First-principles data

Crystal  Space group  Functional  Remark  Result
tetragonal Mn₂FePt  P4/mmm, tetragonal  DFT (r2SCAN)  the magnetic order is undecided  largest atomic moment 3.91 μB; magnetisation 0.43 T; size of the spin polarisation at Fermi level 79 %; lead of parallel spins over the best other order -124 meV per magnetic atom
cubic LaMn₆Te₈  Fm3̄m, cubic  DFT (r2SCAN)  -  shear modulus 25 GPa; Young's modulus 64 GPa